DFT results

Task: estimate the HSE06 result for triclinic Pd2HgCsF8 in P-1.
Answer: calculated minimum direct band gap 0.79 eV

Task: estimate the r2SCAN result for YbIr in Pm-3m.
Answer: ytterbium 5d density of states at the Fermi energy per eV per ytterbium atom 0.30, ytterbium 4f density of states at the Fermi energy per eV per ytterbium atom 2.47 and iridium 5d density of states at the Fermi energy per eV per iridium atom 0.43

Task: estimate the r2SCAN result for tetragonal AgMn4Ti5 in P4/mmm.
Answer: titanium 3d density of states at the Fermi energy per eV per titanium atom 0.60, manganese 3d density of states at the Fermi energy per eV per manganese atom 0.74 and silver 4d density of states at the Fermi energy per eV per silver atom 0.082

Task: estimate the r2SCAN+rVV10 result for tetragonal SnBa3Te4 in P4/mmm.
Answer: ab-plane effective electron mass 0.15 m0 and m_e* along c 24 m0